Computed values

Ru [P63/mmc], solute Al on the (0001) surface, unreconstructed, with the B step (close-packed, with a triangular microfacet), on the vicinal (01-19) surface with terraces 10.5 Å wide on average, between A and B steps in turn, one Al per 8.1 Å of step, with Al as an adatom on the terrace, in an hcp hollow
functional: DFT (PBEsol)
remark: converged only to about 0.04 eV
change in work function (Φ − Φ_clean): -0.22 eV

copper–iridium neutral-atom pair in isolation, lowest-energy state found, with respect to the isolated atoms
functional: scalar-relativistic LDA
remark: not checked against measurements
interatomic potential at 0.8 Å: 430.9 eV
interatomic potential at 0.9 Å: 253.8 eV

bare Ta(110), O atom (bonded to H and C, and to 2 Ta of the surface) of intact adsorbed MeOH, coverage 0.81 per nm²
functional: RPBE ΔSCF on r2SCAN+rVV10 geometries
remark: not checked against measurements; at best metastable, as a reacted form is lower
core-level O 1s binding-energy shift (relative to O bonded to H and C in gaseous MeOH, after adding the adsorbate-free surface's work function): -0.65 eV

(010) surface of NiSi (indexed in Pnma with b as the shortest axis), initially clean, following adsorption of 7.1 fluorine atoms per nm², surface area of 1.13 nm² per cell
functional: rev-vdW-DF2//r2SCAN+rVV10
remark: a rebuilt layer, which a real surface needn't reach; the starting surface has a lower form
surface work function: 6.24 eV
work function shift with respect to the unmodified surface: 1.37 eV

cubic AlNi [Pm3̄m], under uniaxial tension along [100], all other stress components relaxed
functional: r2SCAN meta-GGA
minimum eigenvalue of the acoustic tensor at 35% tensile strain: 10.1 GPa
minimum eigenvalue of the acoustic tensor at 37.5% tensile strain: 1.3 GPa

Si-C bond-breaking step in wet etching of low-k SiCOH (modeled by the Si(OSiH₃)₂(OH)-CH₃ cluster) by HF in water, 1 M etchant, 3 more waters treated explicitly, associative channel
functional: r2SCAN-D4/SMD//B3LYP-D4
remark: this method missed its lab check
Gibbs free energy barrier at 25 °C (largest rise from the reactants or any preceding minimum): 153.3 kJ mol⁻¹
common logarithm of the transition-state theory (TST) rate per bond per second in 1 molar etchant at 25 °C: -14.1

bare Cu(111) surface, one impact of a neutral 75 eV Ar atom, θi = 0° from the normal, aim point 0.1 Å off the topmost Cu, impact parameter b = 0.10 Å (top Cu) and 1.36 Å (Cu, 2.1 Å deep), T_slab = 0 K, depth = 0 at the topmost host atom, positive downward
functional: r2SCAN molecular dynamics
remark: the pseudopotentials make the closest collision's repulsion too high; one trajectory, not a mean
distance from the projectile to the nearest atom at 0.7 fs: 3.97 Å
distance from the projectile to the nearest atom at 4.1 fs: 3.32 Å
distance from the projectile to the nearest atom at 7.5 fs: 2.67 Å
distance from the projectile to the nearest atom at 10.9 fs: 2.03 Å
distance from the projectile to the nearest atom at 14.5 fs: 1.40 Å
distance from the projectile to the nearest atom at 17 fs: 1.14 Å

GaN, V_Ga–F_N complex, charge +1, spin 1, about Cs symmetry, nucleus: Ga with 4 N at 1.87 to 1.98 Å, 4.68 Å from the atom with the most spin
functional: r2SCAN on HSE06 geometries
remark: the ground state is unsure; the isotropic part lacks core polarization; in a test radical the isotropic part was over 25% off the all-electron value
⁶⁹Ga isotropic hyperfine coupling: -18.2 MHz
dipolar hyperfine coupling T(⁶⁹Ga) (A∥ = A_iso + 2T): 1.01 MHz